B2AsP [Cm, #8]; PET-MAD-S 1.6 (machine-learned potential); excess enthalpy over a mechanical mixture of P63mc BP and P63mc BAs: 20.50 meV atom⁻¹